DFT results

With ωB97M-V//ωB97X-D3(BJ), we obtain for gaseous AuMe(NH3) (name: ammine(methyl)gold) a weight of Au-centered 6s orbitals in the vertical-ionization hole orbital of 40 %, a weight of C-centered 2p orbitals in the vertical-ionization hole orbital of 38 %, a weight of Au-centered 5d orbitals in the vertical-ionization hole orbital of 17 % and a hole-orbital RMS radius (vertical ionisation) of 1.6 Å.